Computed values

| Compound | Symmetry | System | Method | Result |
|---|---|---|---|---|
| AlSc2In | Pmmm | on the lattice of MgSc2In | MS-B86bl | density of states within about 0.2 eV of the Fermi energy 0.856 states/eV per atom; average band velocity magnitude at E_F 2.793 10⁵ m/s |
| Ag2PdSn | Amm2 | keeping the Ag2InSn lattice | SG4 | density of states within about 0.2 eV of the Fermi energy 0.367 states/eV per atom; average band velocity magnitude at E_F 6.242 10⁵ m/s |
| Cl6PbRh | R-3m | keeping the BaRhCl6 lattice | MS0 | density of states within about 0.2 eV of the Fermi energy 0.527 states/eV per atom; spin polarisation near the Fermi level -95.16 %; maximum atom-resolved spin moment 0.495 μB |
| Pt2S3Te | P3m1 | - | LDA+SOC | density of states within about 0.2 eV of the Fermi energy 0.226 states/eV per atom |
| CaRu2Zr2 | I4/mmm | - | DFT (r2SCAN) | density of states within about 0.2 eV of the Fermi energy 0.584 states/eV per atom |
| white tin (Sn) | - | +1.5% axial strain in the [110] direction | DFT (r2SCAN) | density of states within about 0.2 eV of the Fermi energy 0.448 states/eV per atom; average band velocity magnitude at E_F 13.28 10⁵ m/s; intraband plasma frequency ω_p (isotropic average) 8.996 eV; directionally averaged resistivity–mean free path product 8.763 10⁻¹⁶ Ω m²; energy difference ΔE with respect to the unstrained lattice 1.284 meV per atom; axial stress under uniaxial loading (tensile positive) 0.887 GPa |
| Co4HfNbSi4 | Cmmm | under uniaxial strain of +2.4% in the [100] direction, other dimensions fixed | rSCAN | density of states within about 0.2 eV of the Fermi energy 0.468 states/eV per atom |
| Heusler InMgNi2 | - | - | WC | density of states within about 0.2 eV of the Fermi energy 0.601 states/eV per atom; average band velocity magnitude at E_F 5.681 10⁵ m/s |
| In2SSn2Te4 | P-3m1 | - | DFT (LDA) | density of states within about 0.2 eV of the Fermi energy 0.201 states/eV per atom; G_VRH 12.20 GPa; Young's modulus (Voigt–Reuss–Hill average) 33.14 GPa; C11 73.16 GPa; C12 33.62 GPa; C13 27.51 GPa |
| Hf2Se3Te | P3m1 | -1.5% axial strain in the [1-100] direction | HSE06+D3(BJ) | density of states within about 0.2 eV of the Fermi energy 0.125 states/eV per atom; energy difference ΔE with respect to the unstrained lattice 1.882 meV per atom; axial stress under uniaxial loading (tensile positive) -1.683 GPa |
| Ir4SrY | F-43m | - | rVV10 | density of states within about 0.2 eV of the Fermi energy 0.961 states/eV per atom |
| AsIrLaO | P4/nmm | - | DFT-PBEsol | density of states within about 0.2 eV of the Fermi energy 0.311 states/eV per atom; G_VRH 61.54 GPa; Young's modulus (Voigt–Reuss–Hill average) 156.4 GPa; C11 235.2 GPa; C12 94.73 GPa; C13 75.78 GPa |
| C2V | P6/mmm | keeping the VB2 lattice | GW (G0W0@PBEsol) | density of states within about 0.2 eV of the Fermi energy 0.658 states/eV per atom |
| In5NAs4 | R3m | - | hybrid DFT (HSE06) | density of states within about 0.2 eV of the Fermi energy 0.046 states/eV per atom |
| Mo5Ta | Cmmm | P = 10 GPa | r²SCAN+D3(BJ)-ATM | density of states within about 0.2 eV of the Fermi energy 0.460 states/eV per atom |
| eta-AuSn4 | Ccce | +1.6% axial strain in the [001] direction | r²SCAN+SOC | density of states within about 0.2 eV of the Fermi energy 0.418 states/eV per atom; energy difference ΔE with respect to the unstrained lattice 1.490 meV per atom; axial stress under uniaxial loading (tensile positive) 1.160 GPa |
| MgLaPdSi2 | I-4m2 | - | DFT-PBEsol | density of states within about 0.2 eV of the Fermi energy 0.250 states/eV per atom; G_VRH 65.14 GPa; Young's modulus (Voigt–Reuss–Hill average) 161.3 GPa; C11 166.5 GPa; C12 69.02 GPa; C13 68.09 GPa |
| BaLa3 | P4/mmm | - | BEEF-vdW | density of states within about 0.2 eV of the Fermi energy 1.637 states/eV per atom; average band velocity magnitude at E_F 2.660 10⁵ m/s; G_VRH 11.17 GPa; Young's modulus (Voigt–Reuss–Hill average) 28.15 GPa; C11 43.22 GPa; C12 1.41 GPa |
| B2C2Y | P4/mbm | - | SCAN | density of states within about 0.2 eV of the Fermi energy 0.173 states/eV per atom |
| BaCaIn2O2Sr4 | I4/mmm | sheared by +3.38% between the [001] and [100] axes | DFT (r2SCAN) | density of states within about 0.2 eV of the Fermi energy 0.729 states/eV per atom; energy difference ΔE with respect to the unstrained lattice 3.572 meV per atom; tangential stress 1.201 GPa |
| GeLaNi | P-6m2 | - | vdW-DF-cx | density of states within about 0.2 eV of the Fermi energy 0.929 states/eV per atom; average band velocity magnitude at E_F 3.016 10⁵ m/s |
| B11 TiAg | P4/nmm | +2.4% uniaxial strain along [110], other dimensions held | hybrid DFT (HSE06) | density of states within about 0.2 eV of the Fermi energy 0.312 states/eV per atom; average band velocity magnitude at E_F 4.222 10⁵ m/s; energy difference ΔE with respect to the unstrained lattice 4.047 meV per atom; axial stress under uniaxial loading (tensile positive) 3.232 GPa |
| TiRuAs | P-62m | - | hybrid DFT (HSE06) | density of states within about 0.2 eV of the Fermi energy 0.474 states/eV per atom |
| Ba2ErO6P | Fm-3m | - | OFR2 | density of states within about 0.2 eV of the Fermi energy 0.734 states/eV per atom; spin polarisation near the Fermi level -100 %; maximum atom-resolved spin moment 2.809 μB |